First-principles data

| Formula | Case | Method | new germanium–fluorine bond length in the product, shorter of two [angstrom] | Length of the new Ge-F bond in the product, longer of two [angstrom] |
|---|---|---|---|---|
| (2×1)-reconstructed Ge(100) surface with each dimer atom capped by a single I | etch step (*Ge)2(*GeI)GeI + F2(g) → (*Ge)2GeIF + *GeIF (F2 breaking the Ge-Ge dimer bond), 1.28 nm² surface cell | r²SCAN+rVV10 | 1.86 | 1.86 |